When ZnAl (Fd-3m) (on the lattice of LiAl) is calculated with DFT-PBE, the calculated band gap is 0.00 eV.
When yttrium(III) selenide (Y₂Se₃) (Pnma) (+1% equibiaxial strain in (001)) is calculated with HSE06@PBE, the calculated band gap is 1.19 eV.
When HfWO5 (Pmn21) is calculated with PBE0@PBE, the calculated band gap is 3.09 eV.
When Na₂BaMgP₂O₈ (P3̄) ((0001) biaxial strain, ε∥ = -2.25%, ε⊥ = 0) is calculated with revPBE, the calculated band gap is 5.57 eV.